Simulation summary

* EuNiGe in P21/c: DFT-r2SCAN plasma energy 1.89 eV, rms band velocity at the Fermi level 2.30 ×10⁵ m/s, electrical resistivity times electron MFP 36.1 ×10⁻¹⁶ Ω m², ωp,min 1.55 eV, max. plasma freq. 2.21 eV, ρλ along the most favorable axis 28.9 ×10⁻¹⁶ Ω m²
* HoOs2Si2 in I4/mmm: DFT-r2SCAN plasma energy 4.84 eV, rms band velocity at the Fermi level 5.42 ×10⁵ m/s, electrical resistivity times electron MFP 11.9 ×10⁻¹⁶ Ω m², ωp,min 4.44 eV, max. plasma freq. 5.57 eV, ρλ along the most favorable axis 9.21 ×10⁻¹⁶ Ω m²